First-principles data

| compound | functional | result |
|---|---|---|
| trigonal HfSe₂(0001)/rhombohedral RbLaS₂(0001) heterointerface | r²SCAN+rVV10 with HSE06 band edges | valence offset (film less substrate) -0.37 eV; conduction offset (film less substrate) -2.80 eV |
| monolayer ZrS2 on VTe2 | r²SCAN+rVV10 | unrelaxed work of separation 0.289 J/m²; spacing 3.37 Å; work function of the contact 4.828 eV; change of vacuum level on adding the sheet 0.505 eV |